Task: estimate the vdW-DF-C09 result for the C2La6N(0 1 0) surface (space group C2/m, no. 12) (film thickness 7.3 Å).
Answer: work function Φ 1.59 eV

Task: estimate the r2SCAN+rVV10 result for S substituting for I in Na2TcI6 (space group R-3) (1 in 24).
Answer: electronic density of states near the Fermi level (within about 0.4 eV) 0.706 states/eV per atom

Task: estimate the PBEsol result for La2Ni2O5 (space group P42/m).
Answer: atomic volume 12.8 Å³/atom

Task: estimate the PBEsol result for Al-site Zn (ZnAl) in Ag8Al4Y (space group C2/m, no. 12) (1 in every 8 substituted).
Answer: substitution energy 0.25 eV

Task: estimate the PBEsol result for Ru3Co2Ni2 (space group R-3m).
Answer: frequency of the lowest Γ-point optical mode (negative values denote imaginary frequencies) 69.65 cm-1

Task: estimate the r2SCAN result for the ordered InAs0.2Sb0.8(0 1 0) surface (space group Cm, no. 8) (film thickness 6.8 Å).
Answer: ionization energy 4.87 eV

Task: estimate the WC result for Ga-site Pb (PbGa) in SC16 gallium monoarsenide (space group Pa-3, no. 205) (1 in every 16 substituted).
Answer: calculated highest occupied to lowest unoccupied eigenvalue gap 0.000 eV

Task: estimate the PBEsol result for As2CoMg2O8 (space group P-1, no. 2).
Answer: magnetic moment per atom 0.23 Bohr magnetons per atom

Q: What does r2SCAN give for a neutral Mg-on-La antisite defect (MgLa) in La2MgMoO6 (space group R-3, no. 148) (30-atom host supercell)?
A: The electronic density of states near the Fermi level (within about 0.4 eV) is 0.228 states/eV per atom, the degree of spin polarisation around EF is 99.89 %, the total magnetization of the cell is 5 μ_B and the max. atomic spin moment ms is 1.013 μ_B.

Q: What does N12 give for In3NiSi2Y3 (space group P31m, no. 157)?
A: The electronic density of states near the Fermi level (within about 0.4 eV) is 0.485 states/eV per atom.

Task: estimate the r2SCAN result for the FePtSc2(1 1 0) surface (space group P4/mmm, no. 123) (film thickness 6.7 Å).
Answer: mean nearest-neighbor separation 2.722 Å, geometric slab thickness excluding atomic radii 4.729 Å and shortest interatomic distance 2.674 Å

Task: estimate the LDA result for the Pb2S3Sn(1 0 0) surface (space group Immm, no. 71) (film thickness 6.2 Å).
Answer: work function Φ 4.30 eV

Task: estimate the HSEsol result for the (100) surface of Mg4Sn3 (space group Immm) (4.9 Å film).
Answer: electronic density of states near the Fermi level (within about 0.2 eV) 0.416 states/eV per atom

Q: What does HSE06 give for the Se3V2(1 0 0) surface (space group P-1, no. 2) (film thickness 12.3 Å) (remark: not the ground state)?
A: The magnetic moment per atom is 0.80 Bohr magnetons per atom.

Q: What does r2SCAN+D3(BJ) give for AsSBr (space group P21/m)?
A: The ΔEf is -0.41 eV atom⁻¹.

Q: What does r2SCAN give for Al2Co3Ni2Ti3 (space group C2/m, no. 12)?
A: The density ρ is 6.561 g cm⁻³, the mean nearest-neighbor separation is 2.469 Å, the cell parameter a is 12.39 Å, the b-axis lattice constant is 4.102 Å, the lattice constant c is 5.081 Å and the lattice angle β of the conventional cell is 105.5 degrees.

Q: What does r2SCAN give for O-site Se (SeO) (site 1 of 2) in BaO8Rh4 (space group R-3m, no. 166) (1 in every 16 substituted)?
A: The substitution energy is 1.20 eV.

Q: What does r2SCAN give for Mg3ScZn8 (space group P3m1, no. 156)?
A: The cell parameter a is 5.151 Å and the lattice constant c is 8.427 Å.

Q: What does r2SCAN give for a neutral Sn-on-Ca antisite defect (SnCa) in Ca2MgPt4Sn3 (space group P-4m2, no. 115) (30-atom host supercell)?
A: The electronic density of states near the Fermi level (within about 0.4 eV) is 0.461 states/eV per atom.

Q: What does r2SCAN give for Si-site Bi (BiSi) (6-fold site) in Ir6ScSi4 (space group P-6m2, no. 187) (1 in every 12 substituted)?
A: The electronic density of states near the Fermi level (within about 0.4 eV) is 0.343 states/eV per atom.

Task: estimate the TM result for strontium mononitride (space group C2/m, no. 12) (remark: doubtful: it includes the strain energy of another functional's geometry).
Answer: ΔEf -0.59 eV atom⁻¹

Task: estimate the r2SCAN result for Al-site Ge (GeAl) (next to 1 As and 3 P) in ordered AlP0.4As0.4Sb0.2 (space group Cm, no. 8) (1 in every 15 substituted).
Answer: cell parameter a 7.004 Å, b-axis lattice constant 4.038 Å, lattice constant c 16.58 Å, average of the 4 shortest interatomic distances from the doping site 2.514 Å and relative variation of the volume per atom 0.555 %

Task: estimate the optB88-vdW result for Mg-site Ag (AgMg) in dimagnesium plumbide (space group Fm-3m, no. 225) (1 in every 16 substituted).
Answer: electronic density of states near the Fermi level (within about 0.4 eV) 0.184 states/eV per atom

Task: estimate the r2SCAN result for AgAlHfPd (space group F-43m, no. 216).
Answer: electronic density of states near the Fermi level (within about 0.4 eV) 0.375 states/eV per atom